HfTe2 (No. 164) | DFT (LDA) | density of states N(E) averaged over approximately EF ± 0.2 eV: 0.310 states/eV per atom | average band velocity magnitude at EF: 5.643 10⁵ m/s